Simulation summary

Formula	Case	Theory	Remark	Transition level below conduction band (+1/-1, counting only the hydride at -1) [eV]
interstitial hydrogen in low-density amorphous InGaZnO4 (5.53 g/cm³)	mean over sites	HSE06 (relaxed in HSE06)	a learned potential made the glass; not checked against measurements; the RPA puts such levels lower in energy	-0.66